Computed values

compound	space group	case	functional	remark	E_surf [J/m^2]
orthorhombic ScNbSi2	Pmn2_1	(100) surface plane, 7.4 Å thick layer	PBE	-	1.78
orthorhombic BaSi	Cmcm	(001) surface plane, 10.2 Å thick layer	PBE	doubtful: it includes the strain energy of another functional's geometry	0.51
orthorhombic Ag3Sn	Pmmn	(100) surface plane, 4.8 Å thick layer	PBEsol	-	0.79
cubic Ag3Zn	Pm-3m	(111) surface plane, 9.2 Å thick layer	PBEsol	-	1.01
monoclinic AgCu	C2/m	(001) surface plane, 8.6 Å thick layer	vdW-DF-C09	doubtful: it includes the strain energy of another functional's geometry	1.65
orthorhombic Co2Ni2Cu	Immm	(001) surface plane, 6.2 Å thick layer	MACE-MPA-0 (machine-learned potential)	-	2.71
trigonal Al2PAs	P3m1	(11-20) surface plane, 7.9 Å thick layer	PBE+D3(BJ)	doubtful: it includes the strain energy of another functional's geometry	0.93
tetragonal CoCuAl2	P4/mmm	(110) surface plane, 6.1 Å thick layer	LDA	doubtful: it includes the strain energy of another functional's geometry	2.10